Computed values

Within r2SCAN+rVV10, a cluster of 5 Au atoms on a MoS2 monolayer (no reaction with the surface) (remark: this method missed its lab check; the program warned about an electronic state; the flat form isn't level) is found to have an energy of the heaped or upright form less the flat-lying form of -0.29 eV. a 3-atom Mg cluster on bare cubic TaN(100), distorted (unreacted with the surface) was studied in GGA-PBEsol (remark: the same calculation in r2SCAN+rVV10 missed its lab check; a soft, vacancy-free slab, unlike the real crystal), where its energy of the heaped or upright form less the flat-lying form equals 1.30 eV. Within GGA-PBEsol, a 5-atom Bi cluster on bare tetragonal W2N(001), of the β-Mo2N type (unreacted with the surface) (remark: the same calculation in r2SCAN+rVV10 missed its lab check; a much lower form may have been missed; the surface is metastable, as it has a lower form) is found to have an energy of the heaped or upright form less the flat-lying form of 3.87 eV. a 6-atom Al cluster on monolayer 1T-PtSe2 (unreacted with the surface) was studied in r2SCAN+rVV10 (remark: this method missed its lab check; a larger cell may hold a lower, longer shape; rests on an intact structure that is metastable against reacting with the surface), where its energy of the heaped or upright form less the flat-lying form equals -0.03 eV. a supported W_3 cluster on hydroxylated α-Al2O3(0001) at a bridging-OH density of 15.3 nm⁻² (no reaction with the surface) was studied in r2SCAN+rVV10 (remark: this method missed its lab check; rests on an intact structure that is metastable against reacting with the surface; the flat form isn't level), where its energy of the heaped or upright form less the flat-lying form equals 0.07 eV. Zn6/H-Si(111), with one H on every top Si atom (no reaction with the surface) was studied in r2SCAN+rVV10 (remark: this method missed its lab check; a larger cell may hold a lower, longer shape; rests on an intact structure that is metastable against reacting with the surface), where its energy of the heaped or upright form less the flat-lying form equals 0.00 eV. Within HSE06+D3(BJ)//r2SCAN+rVV10, 4-atom Ni cluster on α-SiO2(101) (cristobalite) with a surface F density of 4.9 nm⁻² (no reaction with the surface) (remark: the same calculation in r2SCAN+rVV10 missed its lab check; the program warned about an electronic state) is found to have an energy of the heaped or upright form less the flat-lying form of -0.50 eV. a 5-atom Cu cluster on monolayer MoSe2 (unreacted with the surface) was studied in r2SCAN+rVV10 (remark: this method missed its lab check), where its energy of the heaped or upright form less the flat-lying form equals 0.01 eV. Within GGA-PBEsol, a 2-atom Au cluster on bare TaC(100) (unreacted with the surface) (remark: the same calculation in r2SCAN+rVV10 missed its lab check) is found to have an energy of the heaped or upright form less the flat-lying form of 0.43 eV. a 6-atom In cluster on Ta(110) (unreacted with the surface) was studied in r2SCAN+rVV10 (remark: this method missed its lab check; a larger cell may hold a lower, longer shape), where its energy of the heaped or upright form less the flat-lying form equals 0.88 eV. Within rev-vdW-DF2, an adsorbed rhenium cluster of 3 atoms on graphene (no reaction with the surface) (remark: the same calculation in r2SCAN+rVV10 missed its lab check; the flat form isn't level) is found to have an energy of the heaped or upright form less the flat-lying form of -0.60 eV. Within r2SCAN+rVV10, a supported molybdenum cluster of 5 atoms on uncovered CoSi2(111) (Si-Co-Si trilayer-terminated) (no reaction with the surface) (remark: this method missed its lab check; a larger cell may hold a lower, longer shape; rests on an intact structure that is metastable against reacting with the surface; the flat form isn't level) is found to have an energy of the heaped or upright form less the flat-lying form of -0.07 eV. Within RPBE, the Pd_4 cluster on Ru(0001) with a 1/4 ML (2×2) O overlayer in hcp hollow sites (no reaction with the surface) (remark: the same calculation in r2SCAN+rVV10 missed its lab check; a larger cell may hold a lower, longer shape; rests on an intact structure that is metastable against reacting with the surface) is found to have an energy of the heaped or upright form less the flat-lying form of 0.66 eV. Within RPBE, a 3-atom Mo cluster on TiN(111), with a full layer of NH in the places of the next N (unreacted with the surface) (remark: the same calculation in r2SCAN+rVV10 missed its lab check; rests on an intact structure that is metastable against reacting with the surface; an idealized termination) is found to have an energy of the heaped or upright form less the flat-lying form of -1.04 eV. a cluster of 4 Al atoms on a WS2 monolayer (no reaction with the surface) was studied in HSE06+D3(BJ)//r2SCAN+rVV10 (remark: the same calculation in r2SCAN+rVV10 missed its lab check), where its energy of the heaped or upright form less the flat-lying form equals 0.73 eV. Within rev-vdW-DF2, a cluster of 5 Cu atoms on a MoTe2 monolayer (no reaction with the surface) (remark: the same calculation in r2SCAN+rVV10 missed its lab check) is found to have an energy of the heaped or upright form less the flat-lying form of 0.16 eV. Mo5 cluster on Cu(100) (no reaction with the surface) was studied in RPBE (remark: the same calculation in r2SCAN+rVV10 missed its lab check; rests on an intact structure that is metastable against reacting with the surface), where its energy of the heaped or upright form less the flat-lying form equals -0.49 eV. Within r2SCAN+rVV10, Ir4 cluster on Pt(111) (no reaction with the surface) (remark: this method missed its lab check; includes a change of the slab's own moment; the program warned about an electronic state) is found to have an energy of the heaped or upright form less the flat-lying form of 0.59 eV. a 6-atom Ta cluster on bare monoclinic HfO2(-111) (unreacted with the surface) was studied in rev-vdW-DF2 (remark: the same calculation in r2SCAN+rVV10 missed its lab check; the flat form isn't level), where its energy of the heaped or upright form less the flat-lying form equals -1.22 eV. a 4-atom Ag cluster on bare InP(110) (unreacted with the surface) was studied in rev-vdW-DF2 (remark: the same calculation in r2SCAN+rVV10 missed its lab check; an atom lies within the surface; the flat form isn't level), where its energy of the heaped or upright form less the flat-lying form equals -0.02 eV. a 6-atom Cu cluster on bare NiAl(110) (unreacted with the surface) was studied in r2SCAN+rVV10 (remark: this method missed its lab check), where its energy of the heaped or upright form less the flat-lying form equals 0.60 eV. 3-atom Mn nanocluster on ML h-BN (no reaction with the surface) was studied in rev-vdW-DF2 (remark: the same calculation in r2SCAN+rVV10 missed its lab check), where its energy of the heaped or upright form less the flat-lying form equals -0.07 eV. Within GGA-PBEsol, Cu_5 on Mo(110)-(2×1)-O (0.5 ML, threefold hollow sites) (no reaction with the surface) (remark: the same calculation in r2SCAN+rVV10 missed its lab check; a larger cell may hold a lower, longer shape) is found to have an energy of the heaped or upright form less the flat-lying form of 0.32 eV. Within r2SCAN+rVV10, an adsorbed copper cluster of 6 atoms on clean GaAs(110) (no reaction with the surface) (remark: this method missed its lab check; an atom lies within the surface; a larger cell may hold a lower, longer shape; rests on an intact structure that is metastable against reacting with the surface; the flat form isn't level) is found to have an energy of the heaped or upright form less the flat-lying form of -0.25 eV. Within RPBE, Cu5 cluster on W(110) (no reaction with the surface) (remark: the same calculation in r2SCAN+rVV10 missed its lab check) is found to have an energy of the heaped or upright form less the flat-lying form of 0.85 eV. supported Ir_3 cluster on bare β-phase Si3N4(0001) (no reaction with the surface) was studied in r2SCAN+rVV10 (remark: this method missed its lab check; the surface is metastable, as it has a lower form), where its energy of the heaped or upright form less the flat-lying form equals 2.14 eV. Co4 cluster adsorbed on the bare WC(0001) surface with W termination (no reaction with the surface) was studied in r2SCAN+rVV10 (remark: this method missed its lab check), where its energy of the heaped or upright form less the flat-lying form equals 1.24 eV. an adsorbed rhodium cluster of 3 atoms on clean RuO2(110) (no reaction with the surface) was studied in r2SCAN+rVV10 (remark: this method missed its lab check; the slab's magnetism may be an artefact; its magnetic state differs between methods), where its energy of the heaped or upright form less the flat-lying form equals 1.42 eV. Within r2SCAN+rVV10, Pt3 cluster on Ag(111) (no reaction with the surface) (remark: this method missed its lab check) is found to have an energy of the heaped or upright form less the flat-lying form of 1.38 eV. a 2-atom Mg cluster on monolayer WSe2 (unreacted with the surface) was studied in rev-vdW-DF2 (remark: the same calculation in r2SCAN+rVV10 missed its lab check; the heaped form may be barely stable, or a saddle), where its energy of the heaped or upright form less the flat-lying form equals 0.29 eV. Within r2SCAN+rVV10, an adsorbed iridium cluster of 3 atoms on clean TiC(100) (no reaction with the surface) (remark: this method missed its lab check) is found to have an energy of the heaped or upright form less the flat-lying form of 1.78 eV. Within HSE06+D3(BJ)//r2SCAN+rVV10, W_6 on ML 1T-HfS2 (no reaction with the surface) (remark: the same calculation in r2SCAN+rVV10 missed its lab check; rests on an intact structure that is metastable against reacting with the surface; the flat form isn't level) is found to have an energy of the heaped or upright form less the flat-lying form of -2.73 eV.